First-principles data

Task: estimate the PET-OMAD-S+D3(BJ) (machine-learned potential) result for AlAg2InO4 (P-3m1).
Answer: volume 12.5 Å³ per atom

Q: What does BEEF-vdW give for CaAl (P6₃/mmc, hexagonal) (remark: doubtful)?
A: The density of states within about 0.2 eV of the Fermi level is 0.629 states/eV per atom.

Q: What does DSH give for tetragonal BaO₂ ([001], [110] shear strain component = +3%) (remark: doubtful: differences from other cells or methods may come from unequal k-meshes, smearings or other settings)?
A: The calculated smallest direct gap is 5.463 eV.

Q: What does DFT (PBEsol) give for MgAuZn₂ (P4/mmm, tetragonal)?
A: The lowest optical phonon at the zone centre (negative if imaginary) is 86.56 cm⁻¹, the resistivity from phonons at 300 K (in the basal plane) is 6.359 μΩ cm, the resistivity from phonons at 300 K (along c) is 6.972 μΩ cm, the electron-phonon coupling constant λ is 0.445 and the electrons' mean free path at 300 K is 13.08 nm.

Task: estimate the SevenNet-l3i5 (machine-learned potential) result for TiNbCu4Al2 (Pmm2).
Answer: bulk modulus 138 GPa

Task: estimate the PET-OMat-S (machine-learned potential) result for Sr₂ZnN₂ (C2/m, monoclinic).
Answer: formation energy -0.52 eV per atom

Q: What does DFT-LDA give for Co₂NiCdN (P4/mmm, tetragonal)?
A: The magnetic moment is 0.40 μB per atom.

Q: What does HSE03 give for MgScTiCSn (Pmmm, orthorhombic) (under uniaxial strain of +1.5% in the [010] direction)?
A: The calculated band gap is 0.00 eV.